Computed values

rev-vdW-DF2//r2SCAN+rVV10 gives acetic acid adsorbed on bare β-Ga2O3(010) (coverage 0.73 per nm², intact) (remark: the surface is metastable, as it has a lower form; at best metastable, as a reacted form is lower in r2SCAN+rVV10; a bond of the surface opens) an adsorption energy (negative if bound) of -1.83 eV.

HSE06-D3//r2SCAN+rVV10 predicts that Ru(EtCp)2 adsorbed on bare rutile SnO2(110) (coverage 0.78 per nm², intact) (remark: not checked against measurements; depends on the slab's thickness) has an adsorption energy (negative if bound) of -1.79 eV.

rev-vdW-DF2 predicts that adsorbed CF2O on Ru(0001) (remark: this method missed its lab check; some starts fell apart, so it may be short-lived) has an adsorption energy (negative if bound) of -0.88 eV and a formation energy (against H2O(g), CH4(g), HF(g) and H2(g)) of 1.88 eV.

rev-vdW-DF2//r2SCAN+rVV10 gives HCl on Si(111) terminated by one Cl atom per surface Si atom (coverage 0.87 per nm², intact) (remark: not checked against measurements) an adsorption energy (negative if bound) of -0.14 eV.

HSE06-D3//r2SCAN+rVV10 predicts that adsorbed WF6 on β-Si3N4(0001) with surface densities of 6.0 nm⁻² OH and 6.0 nm⁻² NH (coverage 0.67 per nm², intact) (remark: not checked against measurements; the surface is metastable, as it has a lower form; a bond of the surface opens) has an adsorption energy (negative if bound) of -0.60 eV.

HSE06-D3//r2SCAN+rVV10 gives C2H2 adsorbed at the bare (101) facet of anatase-phase TiO2 (coverage 0.86 per nm², intact) an adsorption energy (negative if bound) of -0.62 eV.

r2SCAN+rVV10 predicts that CF4/hydroxylated bixbyite Y2O3(111), bridging OH density 3.1 nm⁻² (coverage 0.52 per nm², intact) (remark: not checked against measurements) has an adsorption energy (negative if bound) of -0.40 eV.

optB88-vdW//rev-vdW-DF2 predicts that Ta(CH3O)5 on Si-terminated TaSi2(10-12) (remark: the same calculation in rev-vdW-DF2 missed its lab check) has an adsorption energy (negative if bound) of -1.78 eV and a formation energy (against Ta(s), CH4(g), H2O(g) and H2(g)) of -0.30 eV.

rev-vdW-DF2//r2SCAN+rVV10 gives CH4 on an isolated monolayer of MoS2 (coverage 0.72 per nm², intact) (remark: not checked against measurements) an adsorption energy (negative if bound) of -0.12 eV.

RPBE-D3//r2SCAN+rVV10 gives HfF4 on Si0.5Ge0.5(100)-(2×1):H, one H on every dimer atom (coverage 0.82 per nm², intact) (remark: not checked against measurements; one random arrangement of the alloy) an adsorption energy (negative if bound) of -0.41 eV.

RPBE-D3//r2SCAN+rVV10 predicts that BF3 adsorbate on Si–CH3-functionalized α-cristobalite SiO2(101) (Si–CH3: 4.9 nm⁻²) (coverage 0.61 per nm², intact) (remark: not checked against measurements) has an adsorption energy (negative if bound) of -0.12 eV.

RPBE-D3//r2SCAN+rVV10 gives Ta(NMe2)5 adsorbed on bare monoclinic ZrO2(-111) (coverage 0.75 per nm², intact) (remark: not checked against measurements; partly dissociated, with a bond stretched by over 18%) an adsorption energy (negative if bound) of -1.87 eV.

r2SCAN+rVV10//rev-vdW-DF2 predicts that the AlH2F adsorbate on the Al/Ir-terminated IrAl(110) facet (remark: the same calculation in rev-vdW-DF2 missed its lab check; a bond is so stretched that an adsorbate may be little more than its pieces) has an adsorption energy (negative if bound) of -4.16 eV and a formation energy (against Al(s), HF(g) and H2(g)) of -4.48 eV.

optB88-vdW//rev-vdW-DF2 gives Br(ads) on Mo(110) predosed with B to 23.2 atoms per nm² (1.12 nm² cell) (remark: the same calculation in rev-vdW-DF2 missed its lab check on clean surfaces) an adsorption energy (negative if bound) of -2.74 eV and a change in adsorption energy from the clean surface (positive if weaker) of 1.28 eV.

r2SCAN+rVV10 gives RuO4 on the TiN(111) surface passivated by 1 ML of oxygen in the next nitrogen lattice sites, a third of it O-H groups and the rest bare O (coverage 1.08 per nm², intact) (remark: not checked against measurements; partly dissociated, with a bond stretched by over 18%; an idealized termination; a bond of the surface opens) an adsorption energy (negative if bound) of -4.02 eV.

HSE06-D3//r2SCAN+rVV10 gives pyridine adsorbed on fluorinated monoclinic HfO2(001), with 7.6 bridging F per nm² (coverage 0.95 per nm², intact) (remark: not checked against measurements; one of several forms of this termination; the surface is metastable, as it has a lower form) an adsorption energy (negative if bound) of -1.60 eV.